{"compound": "initially adsorbate-free Mo(110) slab with N added at an areal density of 4.8 nm⁻²", "system": "recoil ejection of N from the surface, T = 0 K, cell area A = 0.84 nm², E_recoil = 7.613 eV, outward and ⊥ surface, outermost N bound to 3 substrate Mo atoms, single trajectory", "method": "r²SCAN molecular dynamics", "pull-back force on N at 5.48 fs [eV/Å]": 5.97, "pull-back force on N at 12.61 fs [eV/Å]": 5.98, "pull-back force on N at 23.8 fs [eV/Å]": 1.56, "pull-back force on N at 39.74 fs [eV/Å]": 0.64, "pull-back force on N at 59.39 fs [eV/Å]": 0.28}